Calculated properties

We ran DFT (r2SCAN) on U2NiZnSn2 (P-6m2) (+1% biaxial strain in the (0001) plane) and found that its calculated band gap is 0.0 eV.
When Sr₂FeCuO₄ (C2/m, monoclinic) (at a pressure of 4.5 GPa) is calculated with PBE0, the calculated band gap is 3.2 eV.
We ran r2SCAN+rVV10 on MnS₆F₂ (C2/m, monoclinic) (under biaxial strain of -3.6% in the (010) plane) and found that its calculated band gap is 1.3 eV.
We ran N12-SX on Li₄Ba₂SrCaP₄ (C2/m, monoclinic) (ε_[100] = +1.5%, uniaxial) and found that its calculated band gap is 1.6 eV.
We ran hybrid DFT (HSE06) on BaSrLi2Sb2 (P-3m1) and found that its calculated band gap is 1.2 eV.
We ran evGW0@PBEsol on Ge2SiN4 (I-42d) (+2% uniaxial strain along [001]) and found that its calculated band gap is 4.5 eV.
We ran DFT (LDA) on V6AgSe8 (R-3) and found that its calculated band gap is 0.0 eV.
We ran HSEsol on W₂SSe₂Te (P3m1, trigonal) ((0001) biaxial strain, ε∥ = +1.6%, ε⊥ = 0) and found that its calculated band gap is 0.8 eV.
When Ni3AgCu2 (P3m1) is calculated with DFT (r2SCAN), the calculated band gap is 0.0 eV.
We ran r2SCAN+SOC on MgZnLa2Al2 (Immm) and found that its calculated band gap is 0.0 eV.
We ran hybrid DFT (HSE06) on CrIr₂Ni₉ (P4/mmm, tetragonal) and found that its calculated band gap is 0.0 eV.
We ran hybrid DFT (HSE06) on Ca₅PdCu₄ (P4/mmm, tetragonal) and found that its calculated band gap is 0.0 eV.